Calculated properties

Mg5SSe4 in Immm by B1WC -> calculated smallest direct gap 2.802 eV
Fr2Na3Br5 in C2/m by PET-MAD-S 1.6 (machine-learned potential) -> arithmetic mean of the Voigt and Reuss shear moduli 7.86 GPa, Young's modulus (Voigt–Reuss–Hill average) 20.15 GPa, Hill-averaged Poisson ratio 0.283, longitudinal wave speed c_L in a polycrystal 2.486 km s⁻¹, speed of sound (shear waves, polycrystal) 1.369 km s⁻¹, Debye temperature Θ_D from the average sound velocity 137.3 K
NiCoO2 in R-3m, under biaxial strain of +1.2% in the (0001) plane by optB88-vdW -> atomic volume 9.8 Å³/atom
Ag2CuAl6 in P-3m1 by DFT (PBEsol) -> single-crystal elastic constant C33 168.6 GPa, single-crystal elastic constant C44 43.93 GPa, Hill-averaged Poisson ratio 0.307, longitudinal wave speed c_L in a polycrystal 5.735 km s⁻¹, speed of sound (shear waves, polycrystal) 3.025 km s⁻¹, Debye temperature Θ_D from the average sound velocity 388.8 K
CoSb2-type IrN2, -2.4% uniaxial deformation along [010] by SevenNet-l3i5 (machine-learned potential) (remark: without LO-TO splitting) -> ω_max(Γ) 834 1/cm
NaBeP in P4/nmm by PET-OMat-S+D3(BJ) (machine-learned potential) -> single-crystal elastic constant C44 37.31 GPa, Hill-averaged Poisson ratio 0.211, longitudinal wave speed c_L in a polycrystal 6.961 km s⁻¹, speed of sound (shear waves, polycrystal) 4.212 km s⁻¹, Debye temperature Θ_D from the average sound velocity 562.7 K
Na2CdCl4 in Cmmm, with the lattice vectors of Na2MgCl4 by HISS+SOC -> calculated energy gap 6.09 eV
SrB2HfO6 in R-3c, with the lattice vectors of BaB2HfO6 by DD-PBE0 -> calculated energy gap 8.18 eV
NbNiGe in P4/nmm by DFT (r2SCAN) -> calculated density 8.711 g/cm3, average nearest-neighbor distance ⟨d_NN⟩ 2.466 Å, lattice parameter along the a axis 3.625 Å, c-axis lattice parameter 6.506 Å, mean bond length between the Nb site and its 9 nearest neighbours 2.798 Å
Li4NCl in R-3m, under biaxial strain of +1% in the (0001) plane, other dimensions fixed by PET-OMat-S (machine-learned potential) -> total energy per atom referenced to zero strain 0.892 meV atom⁻¹, average in-plane stress (σ_xx + σ_yy)/2 (tensile > 0) 1.100 GPa
SrCaCu2 in Fm-3m by DFT (PBEsol) (remark: without LO-TO splitting) -> ω_max(Γ) 174 1/cm
SnVS3Se in P3m1 by DFT-LDA -> ΔE_f -0.50 eV atom⁻¹